## AbC/BcA-stacked PtSSe over ZrS$_2$ (Se, Pt and S planes from the bottom up), stacking order: bottom → top, anions: uppercase, in-plane lattices: strained to match
rev-vdW-DF2 results
remark: not checked against measurements
energy of the valence band top measured from the vacuum level above: -6.560 eV
CB edge position vs. top vacuum level: -6.127 eV

## Al(CH2CHCH2)(CH3)2 adsorbed on Al-terminated NiAl(100)
detailed balance with unit sticking on r2SCAN+rVV10//rev-vdW-DF2 results
remark: the same calculation in rev-vdW-DF2 missed its lab check on binding energies
log10 of the thermal desorption rate constant k$_{des}$ in s⁻¹ at 200 °C: -10.3
log10 of the thermal desorption rate constant k$_{des}$ in s⁻¹ at 300 °C: -5.1
log10 of the thermal desorption rate constant k$_{des}$ in s⁻¹ at 400 °C: -1.5